Calculated properties

With SevenNet-0 (machine-learned potential), we obtain for Co4Ru5 [I4/mmm] an elastic modulus C44 of 31.42 GPa, a Poisson's ratio from the Hill-averaged bulk and shear moduli of 0.455, a longitudinal wave velocity of the polycrystalline aggregate of 4.831 km s⁻¹, an aggregate shear-wave velocity V_S of 1.387 km s⁻¹ and a Debye temperature from elastic constants of 202.4 K.

With AM05, we obtain for MgGaF₅ [P-1, no. 2] a lowest optical phonon frequency at Γ (imaginary shown as negative) of -142.8 cm⁻¹.

With r2SCAN+rVV10, we obtain for Ge₂Si₃C₇ [Amm2, no. 38] (at 1 GPa) a dilatation ΔV/V of -2.502 %.

Calculations on Sn2BiSbTe5 [P1] (P1 order with 33% unlike pairs) with PET-OMat-S (machine-learned potential) yield a mean atomic volume of 36 Å^3/atom.

With DFT (LDA), we obtain for iron diboride [Pmmn, no. 59] a DOS near E_F (about ±0.2 eV) of 0.291 states/eV per atom.

Calculations on TiFeGa [I4mm, no. 107] (in the VFeGa lattice) with DFT (r2SCAN) yield an elastic modulus C13 of 208.8 GPa, an elastic modulus C33 of 268.9 GPa, an elastic modulus C44 of 96.06 GPa, a Poisson's ratio from the Hill-averaged bulk and shear moduli of 0.342, a longitudinal wave velocity of the polycrystalline aggregate of 6.670 km s⁻¹ and an aggregate shear-wave velocity V_S of 3.265 km s⁻¹.

With DFT (r2SCAN), we obtain for CrMg₆ [Fm-3m, no. 225] (remark: not the ground state; doubtful) a spin polarization P close to the Fermi level of -39.96 %.

With PBEsol+DMFT, we obtain for CoAg₆ [R-3m, no. 166] a calculated bandgap of 0.0 eV.

Calculations on CrCu₅ [Cmmm, no. 65] with PET-OMat-S (machine-learned potential) yield a bulk modulus B of 128 GPa.

Calculations on Hf₂MnPt₉ [P4/mmm, no. 123] (AFM stacking of FM (110) layers) with mBEEF (remark: doubtful: it includes the strain energy of another functional's geometry) yield an energy relative to the FM-initialized state of 52.83 meV per Mn atom.

With rVV10, we obtain for CH₃Cl₃Sn [Pnma, no. 62] (at 1 GPa) a m_e* of 0.65 m_0.

With hybrid DFT (HSE06), we obtain for Mg₂BeCd₃Se₆ [P3m1, no. 156] a calculated minimum direct energy gap of 2.007 eV and a reciprocal of the direction-averaged inverse hole effective mass of 0.430 m_0.

Calculations on Sc₂NiAg [P4/mmm, no. 123] with DFT (r2SCAN) (remark: doubtful: it includes the strain energy of another functional's geometry) yield a heat of formation of -0.4 eV/atom.

With SevenNet-0 (machine-learned potential), we obtain for Ca₆In₂O [Fm-3m, no. 225] a heat of formation of -1.0 eV/atom.

With PBEsol+D3, we obtain for Sr₂HgGe [P4/mmm, no. 123] (P4/mmm site ordering, fraction of unlike pairs = 33%) (remark: doubtful: it includes the strain energy of another functional's geometry) a ΔE vs. Fm-3m order of 90.42 meV per atom.

Calculations on Ru3Ni2Al5 [P2/m] with LAK yield a DOS near E_F (about ±0.2 eV) of 0.193 states/eV per atom.

Calculations on In₂B₃P₂Sb₃ [R3m, no. 160] with DFT-PBEsol yield a mean atomic volume of 21 Å^3/atom.

With SevenNet-0 (machine-learned potential), we obtain for FeCu₈ [I4/mmm, no. 139] an isotropic shear modulus μ (Hill approximation) of 39.71 GPa, an aggregate Young's modulus Y (VRH) of 108.3 GPa, an elastic modulus C11 of 200.2 GPa, an elastic modulus C12 of 80.76 GPa, an elastic modulus C13 of 116.3 GPa and an elastic modulus C33 of 161.8 GPa.

Calculations on CrRh₃ [Pm-3m, no. 221] (tetrahedral magnetic structure) with hybrid DFT (HSE06) (remark: doubtful: it includes the strain energy of another functional's geometry) yield an E − E(FM start) of 209.2 meV per Cr atom.

Calculations on InAlS2 [C2/m] with rev-vdW-DF2 yield a heat of formation of -0.9 eV/atom.

Calculations on ordered Pb₂ZnS₁.₅Te₁.₅ [P3m1, no. 156] (at 3 GPa) with DFT-PBEsol yield a calculated bandgap of 0.4 eV.

With SevenNet-0 (machine-learned potential), we obtain for FeIr₂Co [Pmmn, no. 59] (under biaxial strain of -1% in the (001) plane) a mean atomic volume of 13 Å^3/atom.

Calculations on HfSiO4 [F-43m] with DFT-PBEsol yield a calculated minimum direct energy gap of 4.907 eV.

With rVV10, we obtain for C₈H₄Cl₂N₂ [C2/c, no. 15] (remark: without LO-TO splitting) a highest Γ-point phonon frequency of 3108 cm⁻¹.